Simulation summary

| compound | space group | system | functional | lowest optical phonon frequency at Γ (imaginary shown as negative) [cm-1] |
|---|---|---|---|---|
| rutile-type WO2 | - | - | DFT-PBEsol | 137.1 |
| CdMg3F8 | Pmmm, No. 47 | same cell size and shape as Mg3ZnF8 | DFT-PBEsol | -109.5 |